amorphous hafnium titanium zinc oxide (Ti/(Hf+Ti+Zn) = 0.27, Zn/(Hf+Ti+Zn) = 0.06) by r2SCAN+rVV10 (remark: a learned potential made the glass; this method failed its lab check; its conductivities tend to be low) => Allen-Feldman thermal conductivity at 100 K 0.399 W/m·K, Allen-Feldman thermal conductivity at 150 K 0.560 W/m·K, Allen-Feldman thermal conductivity at 200 K 0.684 W/m·K, Allen-Feldman thermal conductivity at 250 K 0.776 W/m·K, Allen-Feldman thermal conductivity at 400 K 0.928 W/m·K, Allen-Feldman thermal conductivity at 500 K 0.976 W/m·K
amorphous HfO₂ by r2SCAN+rVV10 (remark: a learned potential made the glass; this method failed its lab check; its conductivities tend to be low) => Allen-Feldman thermal conductivity at 600 K 1.02 W/m·K